Computed values

With r2SCAN with independent particles and HSE06's gap, where absorption reaches 1 per μm, we obtain for Ba2LuSi2O2S4F3 (P4/mmm, No. 123) (gap: HSE06, wavelength: 589, thickness: 500) (remark: 0.87 eV above the gap) an optical absorption edge taken at α = 1 μm⁻¹ of 4.89 eV. With DFT-r2SCAN, we obtain for CoRhGeO5 (P2_1/c, No. 14) (treated as non-magnetic) a V/N of 9.4 Å³/atom. With HSE06 with spin-orbit coupling where it matters, at 300 K, we obtain for Mg7Zn3O10 (Pmmn) (carriers: electrons) an n-type DOS effective mass md* at the HSE06 level of 0.56 m0. Calculations on Ti2PSe2 (R-3m) with DFT-r2SCAN yield a B0 of 40 GPa. Calculations on LaZr4Ru3Sn (P4/nmm, No. 129) with DFT-r2SCAN yield a ΔHf of -0.68 eV atom⁻¹. With DFT-r2SCAN, we obtain for Hf2ZrCN2 (Immm) a V/N of 12.1 Å³/atom. With r2SCAN+rVV10, we obtain for BaPbSnTeSe2 (Pmn2_1, No. 31) a hydrogenic acceptor binding energy of 0.7 meV, an effective Bohr radius of a hydrogenic acceptor of 120.7 Å, a shallow-donor binding energy in the hydrogenic effective-mass approximation of 1.2 meV, an aB* of a hydrogen-like donor of 75.2 Å and a static dielectric constant for point-charge screening of 77.4. With DFT-r2SCAN, we obtain for the LaBN2 (10-11) surface (R-3c, No. 167) a surface energy γ of 1.23 J/m2. With r2SCAN+rVV10, we obtain for the B2AsP (010) surface (Pmc2_1, No. 26) a surface energy γ of 1.52 J/m2. Calculations on the K2CuP (100) surface (Cmcm, No. 63) with HSE06, as a correction to r2SCAN+rVV10 yield a HSE06-calculated ionization energy (IE) of 1.77 eV and an E_vac − E_CBM (HSE06, most stable face) of -0.11 eV. Calculations on YAlC (Cmcm, No. 63) with DFT-r2SCAN yield an elastic shear modulus of 74 GPa and a Young's modulus of elasticity of 181 GPa. Calculations on Ba4Mn4CrO4(SO4)7 (P3) with r2SCAN+U yield a V/N of 14.7 Å³/atom. With DFT-r2SCAN, we obtain for CrCoB8 (P2/m, No. 10) a ρ of 4.51 g/cm³, an energy above the lowest-energy combination of other phases of 33 meV/atom, an atomisation energy per atom of 5.93 eV atom⁻¹ and a N(EF) of 0.14 per eV per atom. Calculations on SrIrAl4 (Pmma, No. 51) with DFT-r2SCAN yield a ρ of 5.41 g/cm³, an energy above the lowest-energy combination of other phases of 14 meV/atom, an atomisation energy per atom of 4.50 eV atom⁻¹ and a N(EF) of 0.28 per eV per atom. With HSE06+D3, we obtain for Cd3As2S8 (P-4n2, No. 118) a ΔHf of -0.31 eV atom⁻¹. With r2SCAN+rVV10, against HSE06's band edges, we obtain for a H_{i} center in Cu2CdSnTe2Se2 (Fmm2, No. 42) a formation energy of H_i⁺ at the VBM of 1.26 eV. Calculations on Ti12Ta6Sn5C12Sb4 (P-62m, No. 189) with DFT-r2SCAN yield a ρ of 8.32 g/cm³, an energy above the lowest-energy combination of other phases of 32 meV/atom, an atomisation energy per atom of 6.40 eV atom⁻¹ and a N(EF) of 0.48 per eV per atom. In experiments on CuI (F-43m), the formation enthalpy is -68.2 kJ/mol (298 K). With r2SCAN+D4, we obtain for beta-CuI (P-3m1, No. 164) a ΔHf of -0.17 eV atom⁻¹. With DFT-r2SCAN, we obtain for the Na4Zn3Se5 (011) surface (Pnma, No. 62) a surface energy γ of 0.42 J/m2. Calculations on Ca6Mg19Al4 (F-43m, No. 216) with DFT-r2SCAN yield a ΔHf of -0.11 eV atom⁻¹. With DFT-r2SCAN, we obtain for YNiRh2B (P4/mmm, No. 123) a net spin moment of 0.00 μB/atom. With DFT-PBEsol, we obtain for V20PTe15 (Pm, No. 6) an elastic shear modulus of 40 GPa and a Young's modulus of elasticity of 102 GPa. With r2SCAN+rVV10, we obtain for Bi2SiO4(SO4) (I-4, No. 82) a net spin moment of 0.00 μB/atom. Calculations on the Sc2B3C (111) surface (Fmmm, No. 69) with DFT-r2SCAN yield a work function Φ of 3.62 eV. Calculations on Ge16PF31 (P1, No. 1) with r2SCAN+D4 yield a V/N of 16.0 Å³/atom. Calculations on Li2Mo2O7 (C2/c, No. 15) with r2SCAN+U+rVV10 yield a B0 of 31 GPa. Calculations on VOsIrZn (P4/nmm) with DFT-r2SCAN yield a B0 of 279 GPa. Calculations on Sr2PtO4 (Pbam) with DFT-HSE06 yield a calculated electronic band gap of 2.50 eV. With DFT-HSE06, we obtain for LiAg2CeF6 (Fm-3m) a ρ of 5.18 g/cm³ and an energy above the lowest-energy combination of other phases of 191 meV/atom. Calculations on double perovskite Ca3WO6 (compare: structure) with RPBE against the same structure relaxed again yield a RPBE energy relative to the lower-energy structure reported for its trial of 35 meV/atom. Calculations on KAg3Au2 (P6/mmm) with DFT-r2SCAN yield a ρ of 9.64 g/cm³, an energy above the lowest-energy combination of other phases of 34 meV/atom and a N(EF) of 0.23 per eV per atom. Calculations on the MnSi2 (20-3) surface (C2/m, No. 12) (treated as non-magnetic) with DFT-r2SCAN yield a surface energy γ of 2.06 J/m2.